Simulation summary

HSE12s gives Ag₂Si in P4/nmm, #129 a computed band gap of 0.0 eV.
r2SCAN+D3(BJ)-ATM predicts that MgPd2Cd in Fm-3m (on the lattice of MgPd2Cu) has a computed band gap of 0.0 eV.